[GGA-PBEsol] tetragonal Ti3Mo4 (I4/mmm, #139), at 10 GPa: DOS within ~0.2 eV of EF = 1.032 states/eV per atom
[PET-OMat-S (machine-learned potential)] tetragonal MgLa2NiIn (P4/mmm, #123): volume = 28.3 Å³/atom